DFT results

LDA gives GaN, layered hexagonal, buckling suppressed by constraint, In dopant on 8.33% of cation sites (epitaxial constraint: wurtzite-phase (0001), biaxial strain +2%, single quasirandom configuration, Ga44In4N48) (remark: not checked against measurements) a ΔE relative to the wurtzite film of 471.0 meV per formula unit.
r2SCAN+rVV10 gives layered hexagonal (held flat) GaN with Mg on 16.7% of the cation sites and Hf on 16.7% of the cation sites (clamped to the wurtzite phase's (0001) plane at 0% biaxial strain, one quasi-random Ga32Mg8Hf8N48 cell) (remark: not checked against measurements) a ΔE relative to the wurtzite film of 344.3 meV per formula unit.